Within r2SCAN molecular dynamics, one impact of a neutral 14 eV Ar atom on graphite(0001) (incident at 45° from the normal, on a line that passes 1.42 Å from C at the top and 0.43 Å from C at the top, slab at 0 K, depths below the host's highest atom, negative above it) (remark: one trajectory, not a mean) is found to have a substrate kinetic energy E$_k$ at 47.4 fs of 3.39 eV, a substrate kinetic energy E$_k$ at 59.7 fs of 3.32 eV, a substrate kinetic energy E$_k$ at 71.8 fs of 3.58 eV, a substrate kinetic energy E$_k$ at 83.9 fs of 3.71 eV, a substrate kinetic energy E$_k$ at 107.9 fs of 2.80 eV and a substrate kinetic energy E$_k$ at 119.9 fs of 2.93 eV.

One impact of a neutral 14.3 eV Xe atom on Pt(111) without adsorbates (incident at 45° from the normal, on a line that passes 1.84 Å from Pt at the top and 1.91 Å from Pt at the top, slab at 0 K, depths below the host's highest atom, negative above it) was studied in r2SCAN molecular dynamics (remark: one trajectory, not a mean), where its substrate kinetic energy E$_k$ at 1.3 fs equals 0.00 eV, its substrate kinetic energy E$_k$ at 16.5 fs equals 0.00 eV, its substrate kinetic energy E$_k$ at 30.6 fs equals 0.00 eV, its substrate kinetic energy E$_k$ at 44.8 fs equals 0.00 eV, its substrate kinetic energy E$_k$ at 59 fs equals 0.01 eV and its substrate kinetic energy E$_k$ at 73.8 fs equals 0.11 eV.

Within r2SCAN molecular dynamics, one impact of a neutral 50 eV Ar atom on dimerized Si(100) (2×1) with a single Cl chemisorbed on every dimer atom (incident at 55° from the normal, on a line that passes 1.76 Å from Cl 1.9 Å above the top and 0.50 Å from Cl 1.9 Å above the top, slab at 0 K, depths below the host's highest atom, negative above it) (remark: one trajectory, not a mean) is found to have a substrate kinetic energy E$_k$ at 26.6 fs of 2.35 eV, a substrate kinetic energy E$_k$ at 31.1 fs of 2.67 eV, a substrate kinetic energy E$_k$ at 37.6 fs of 13.52 eV, a substrate kinetic energy E$_k$ at 66.6 fs of 34.31 eV, a substrate kinetic energy E$_k$ at 99.3 fs of 24.82 eV and a substrate kinetic energy E$_k$ at 121.6 fs of 18.20 eV.

Within r2SCAN molecular dynamics, one impact of a neutral 50 eV Ar atom on uncovered ($\bar{1}$11) face of HfO$_2$ in the monoclinic phase (incident along the normal, aimed at a point 0.1 Å from the highest atom, which is O, on a line that passes 0.10 Å from O at the top and 1.82 Å from Hf 0.9 Å below the top, slab at 0 K, depths below the host's highest atom, negative above it) (remark: one trajectory, not a mean) is found to have a substrate kinetic energy E$_k$ at 0.8 fs of 0.00 eV, a substrate kinetic energy E$_k$ at 5 fs of 0.00 eV, a substrate kinetic energy E$_k$ at 9.2 fs of 0.04 eV, a substrate kinetic energy E$_k$ at 13.6 fs of 1.65 eV, a substrate kinetic energy E$_k$ at 19.2 fs of 10.49 eV and a substrate kinetic energy E$_k$ at 20.4 fs of 12.78 eV.

One impact of a neutral 25 eV He atom on W(100) without adsorbates (incident along the normal, on a line that passes 1.18 Å from W at the top and 1.37 Å from W 1.5 Å below the top, slab at 0 K, depths below the host's highest atom, negative above it) was studied in r2SCAN molecular dynamics (remark: one trajectory, not a mean), where its substrate kinetic energy E$_k$ at 0.4 fs equals 0.00 eV, its substrate kinetic energy E$_k$ at 2.2 fs equals 0.00 eV, its substrate kinetic energy E$_k$ at 4.1 fs equals 0.00 eV, its substrate kinetic energy E$_k$ at 6 fs equals 0.00 eV, its substrate kinetic energy E$_k$ at 8 fs equals 0.01 eV and its substrate kinetic energy E$_k$ at 10.1 fs equals 0.10 eV.